Computed values

N6Ta5 in P63/mcm, Hf(i) migration; PBEsol on r2SCAN geometries (remark: not checked against measurements); energy of the true interstitial above the lowest form, where it takes a host atom's site 0.16 eV
Ni2Si in Pnma, Ga migration by the interstitial mechanism, axes b < a < c; PBEsol on r2SCAN geometries (remark: not checked against measurements); energy of the true interstitial above the lowest form, where it takes a host atom's site 0.96 eV